Task: estimate the HSE06+D3 result for ordered In0.5Ga0.5Te [R3m, #160].
Answer: calculated band gap 0.76 eV

Q: What does hybrid DFT (HSE06) give for ordered SnAs0.25P0.75 [R-3, #148]?
A: The calculated band gap is 0.67 eV.

Q: What does hybrid DFT (HSE06) give for K8Sr4Hg4BiSb3As4 [Pm]?
A: The calculated band gap is 0.50 eV.

Q: What does DD-r2SCANH with spin-orbit coupling give for GaO [Pnnm]?
A: The calculated band gap is 3.95 eV.

Task: estimate the hybrid DFT (HSE06) result for Ag2MgGeTe4 [Pc, #7].
Answer: calculated band gap 1.27 eV

Task: estimate the DFT (r2SCAN) result for Mn16Ge3SbTe8 [C2/m, #12].
Answer: calculated band gap 0.00 eV

Task: estimate the hybrid DFT (HSE06) result for ordered Hg0.25Zn0.75Se0.5S0.5 [Fmm2, #42].
Answer: calculated band gap 1.80 eV

Q: What does HSE06+D3 give for InAl4Bi2Sb3 [I-4m2]?
A: The calculated band gap is 1.16 eV.

When GaN (F-43m) is measured, the band gap is 3.3 eV (zincblende, 0 K).
Task: estimate the G0W0 with spin-orbit coupling result for zinc-blende GaN [F-43m].
Answer: calculated band gap 3.32 eV

Task: estimate the DD-RSH-CAM result for Be2AlF7 [C2, #5].
Answer: calculated band gap 15.88 eV

Q: What does DFT (r2SCAN) give for TiV3O [P4mm]?
A: The calculated band gap is 0.00 eV.

In experiments on HfO2 (phase not stated), the band gap is 5.8 eV (approximate value).
Task: estimate the DFT (r2SCAN) result for HfO2 [Pmn21, #31].
Answer: calculated band gap 4.35 eV